DFT results

ωB97M-V//PBE0-D3(BJ) gives gaseous V(NEt2)4 a ground-state spin multiplicity of 2.